{"compound": "LiCuPuSe₃", "space_group": "Cmcm", "method": "r²SCAN", "average QTAIM atomic volume of Li [Å^3]": 4.7, "average QTAIM atomic volume of Cu [Å^3]": 14.0, "average QTAIM atomic volume of Pu [Å^3]": 19.7, "average QTAIM atomic volume of Se [Å^3]": 33.1}
{"compound": "MnCo₄Ga₃", "space_group": "R-3m", "method": "r²SCAN", "average QTAIM atomic volume of Mn [Å^3]": 10.4, "average QTAIM atomic volume of Co [Å^3]": 12.1, "average QTAIM atomic volume of Ga [Å^3]": 11.7}